{"compound": "gas-phase dissociative ionization e⁻ + BH(NMe2) → B(NMe2)⁺ + H + 2 e⁻", "method": "r2SCAN-D4//ωB97X-D3(BJ)", "remark": "not checked against measurements", "thermochemical threshold energy at 0 K [eV]": 11.29}
{"compound": "gas-phase electron-impact dissociative ionization e + AsOCl → AsO⁺ + Cl + 2e", "method": "CCSD(T)//ωB97X-D3(BJ)", "remark": "not checked against measurements", "thermochemical threshold energy at 0 K [eV]": 11.65}
{"compound": "gas-phase dissociative electron attachment e⁻ + Rh(Me-amd)(cod) → Rh(cod) + Me-amd⁻", "system": "Me-amd: N,N'-dimethylacetamidinato, cod: 1,5-cyclooctadiene", "method": "r2SCAN-D4//ωB97X-D3(BJ)", "remark": "not checked against measurements", "thermochemical threshold energy at 0 K [eV]": 2.24}
{"compound": "gas-phase dissociative ionization e⁻ + GaCpMe2 → GaMe2⁺ + Cp + 2 e⁻", "method": "PBE0-D3(BJ)//ωB97X-D3(BJ)", "remark": "not checked against measurements", "thermochemical threshold energy at 0 K [eV]": 8.80}
{"compound": "dissociative electron attachment to gas-phase SiCl2(AsH3) yielding Cl⁻ and SiCl(AsH3)", "method": "PBE0-D3(BJ)//ωB97X-D3(BJ)", "remark": "not checked against measurements", "thermochemical threshold energy at 0 K [eV]": 0.62}
{"compound": "SO2(OH)⁻ formation by electron attachment to gas-phase FSO3H with loss of a neutral fluorine atom", "system": "parent molecule: fluorosulfonic acid", "method": "CCSD(T)//ωB97X-D3(BJ)", "remark": "not checked against measurements", "thermochemical threshold energy at 0 K [eV]": 1.29}
{"compound": "dissociative electron attachment to gas-phase IrF2 yielding F⁻ and IrF", "method": "CCSD(T)//ωB97X-D3(BJ)", "remark": "not checked against measurements", "thermochemical threshold energy at 0 K [eV]": 1.53}
{"compound": "dissociative electron attachment to gas-phase CF3NO forming NO⁻ and CF3", "system": "parent molecule: trifluoronitrosomethane", "method": "PBE0-D3(BJ)//ωB97X-D3(BJ)", "remark": "not checked against measurements", "thermochemical threshold energy at 0 K [eV]": 1.37}
{"compound": "gas-phase dissociative ionization e⁻ + SiH3(iBu) → SiH3⁺ + iBu + 2 e⁻", "method": "r2SCAN-D4//ωB97X-D3(BJ)", "remark": "not checked against measurements", "thermochemical threshold energy at 0 K [eV]": 11.61}
{"compound": "dissociative electron attachment to gas-phase BCl3(AsH3) yielding Cl⁻ and BCl2(AsH3)", "method": "r2SCAN-D4//ωB97X-D3(BJ)", "remark": "not checked against measurements", "thermochemical threshold energy at 0 K [eV]": 0.85}
{"compound": "gas-phase dissociative ionization e⁻ + Ga(iPr) → Ga⁺ + iPr + 2 e⁻", "method": "B2GP-PLYP-D3(BJ)//ωB97X-D3(BJ)", "remark": "not checked against measurements", "thermochemical threshold energy at 0 K [eV]": 8.20}
{"compound": "CHCl⁻ formation by electron attachment to gas-phase CHFCl with loss of a neutral fluorine atom", "method": "r2SCAN-D4//ωB97X-D3(BJ)", "remark": "not checked against measurements", "thermochemical threshold energy at 0 K [eV]": 3.69}